[r2SCAN+D3(BJ)] Ti4SbN2S in #187: enthalpy of formation = -1.5 eV atom⁻¹
[GGA-PBEsol] BaYPt2P2 in #164: enthalpy of formation = -1.3 eV atom⁻¹
[PET-OMAD-S (machine-learned potential)] Nb5Mo in #65: enthalpy of formation = 0.0 eV atom⁻¹
[r²SCAN] RbLiCd3O4 in #8 (remark: doubtful: it includes the strain energy of another functional's geometry): enthalpy of formation = -1.4 eV atom⁻¹
[r2SCAN+SOC] Zr3TiTe8 in #166 (remark: doubtful: it includes the strain energy of another functional's geometry): enthalpy of formation = -1.0 eV atom⁻¹
[HSE] BaSrMg2In6 in #21: enthalpy of formation = -0.4 eV atom⁻¹
[r²SCAN] Cu4Zn2Ge2S4Te3Se in P1: enthalpy of formation = -0.4 eV atom⁻¹
[r²SCAN] Cu2HgSiSeTe3 in Cm: enthalpy of formation = -0.2 eV atom⁻¹
[r2SCAN+D3(BJ)] Pt3TeS5 in #8, free-standing 2D crystal, 1L: enthalpy of formation = -0.4 eV atom⁻¹
[HSE] Zn6SiGe2O12 in P1 (remark: doubtful: it includes the strain energy of another functional's geometry): enthalpy of formation = -1.8 eV atom⁻¹
[SCAN+rVV10] La3BiSe2 in #164 (remark: doubtful: it includes the strain energy of another functional's geometry): enthalpy of formation = -1.9 eV atom⁻¹
[HSE] Cd2HgZn3Te6 in #157: enthalpy of formation = -0.5 eV atom⁻¹
[HSE] PtPdAgB in #160 (remark: doubtful: it includes the strain energy of another functional's geometry): enthalpy of formation = -0.2 eV atom⁻¹
[SevenNet-l3i5 (machine-learned potential)] chalcopyrite CdSiAs2 in I-42d: enthalpy of formation = -0.1 eV atom⁻¹; vs observed: formation enthalpy = -74.5 kJ/mol
[SevenNet-0 (machine-learned potential)] CrPt12Pd3 in #123: enthalpy of formation = -0.1 eV atom⁻¹
[MACE-MPA-0+D3(BJ) (machine-learned potential)] IrSbTe in P213: enthalpy of formation = -0.5 eV atom⁻¹